First-principles data

(11-20)-oriented SnCdPb2Se4 surface (#160), film thickness 10.5 Å | revTPSS | CBM depth below vacuum: 4.0 eV
(100)-oriented barium zinc oxide surface (#33), film thickness 12.6 Å | r2SCAN+D3(BJ) | CBM depth below vacuum: 0.7 eV
TlGeF2Br (#11), sheet, 3-layer stack | rVV10 (remark: doubtful: the cell may not be fully relaxed) | CBM depth below vacuum: 3.3 eV
CaTlTeI, sheet | GGA-PBEsol (remark: doubtful) | CBM depth below vacuum: 3.5 eV
beta-OsP4 (P-1), (001) surface, 18.7 Å film | HSE | CBM depth below vacuum: 4.4 eV
(10-10)-oriented LISe surface (#166), film thickness 5.6 Å | HSEsol | CBM depth below vacuum: 3.9 eV
CaMgTaN3 (P21/m), (100) surface, 11.5 Å film | vdW-DF2 | CBM depth below vacuum: 2.0 eV
(110)-oriented polar orthorhombic zirconium oxide surface, film thickness 3.6 Å | GGA-PBEsol | CBM depth below vacuum: 2.5 eV [experiment: ZrO2 (phase not stated): electron affinity = 2.5 eV]
(100)-oriented InSc3N4 surface (#139), film thickness 4.5 Å | GGA-PBEsol | CBM depth below vacuum: 2.6 eV
Mg3Se2Te (Cc), (010) surface, 6.5 Å film | DFT-LDA | CBM depth below vacuum: 3.4 eV
BiSbSe2Te (P21/m), sheet, 2 layers | r2SCAN+D3(BJ) | CBM depth below vacuum: 4.7 eV
B3PAsSb (Cm), (010) surface, 5.1 Å film | HISS+SOC | CBM depth below vacuum: 5.7 eV
Ba2SnGe (Amm2), (010) surface, 5.2 Å film | MGGAC | CBM depth below vacuum: 1.6 eV
(11-20)-oriented Zn2BeSe2Te surface (#156), film thickness 9.9 Å | GGA-PBEsol | CBM depth below vacuum: 3.6 eV
RbGeO6I (P312), (11-20) surface, 10.1 Å film | GGA-PBEsol | CBM depth below vacuum: 5.5 eV
(100)-oriented VAgK2Se4 surface (#70), film thickness 5.9 Å | r²SCAN | CBM depth below vacuum: 3.8 eV